Computed values

With PBEsol, we obtain for Si substituting for Ni at the (110) twin boundary in MnP-type NiSi (one antisite atom per 0.68 nm²) (remark: not checked against measurements) an energy change on moving the solute from a substitutional site in bulk NiSi to the most stable segregation site of -0.45 eV.